First-principles data

Q: What does r2SCAN+U give for Mg14FeVO16 (space group P4/mmm)?
A: The formation energy is -2.9 eV per atom.

Task: estimate the r2SCAN+U result for Cu2FeOCl2 (space group Cmc21).
Answer: formation energy -0.8 eV per atom

Task: estimate the r2SCAN+rVV10 result for the yttrium ruthenium iodide Y7RuI12 (space group R-3).
Answer: formation energy -1.4 eV per atom

Task: estimate the r2SCAN meta-GGA result for the lanthanum nickel copper silicide La2Ni4CuSi3 (space group P-4m2).
Answer: formation energy -0.6 eV per atom

Q: What does r2SCAN meta-GGA give for MgAg6Zn (space group P-6m2)?
A: The formation energy is -0.1 eV per atom.

Q: What does r2SCAN meta-GGA give for the scandium indium nitride Sc2In2N (space group R-3m)?
A: The formation energy is -1.0 eV per atom.

Task: estimate the r2SCAN+rVV10 result for the rubidium rhodium uranium selenide RbRhUSe3 (space group Cmcm).
Answer: formation energy -1.2 eV per atom

Task: estimate the r2SCAN+rVV10 result for TlTaPS5 (space group C2/m).
Answer: formation energy -0.7 eV per atom

Q: What does r2SCAN meta-GGA give for Mn2FeAl intermetallic (space group P4mm)?
A: The formation energy is -0.1 eV per atom.

Q: What does r2SCAN meta-GGA give for CaLa2Rh9 intermetallic (space group R-3m)?
A: The formation energy is -0.5 eV per atom.

Q: What does r2SCAN meta-GGA give for YPO4 (space group Cmcm)?
A: The formation energy is -3.3 eV per atom.

Task: estimate the r2SCAN meta-GGA result for Na2LiRhO4 (space group P2/m).
Answer: formation energy -1.5 eV per atom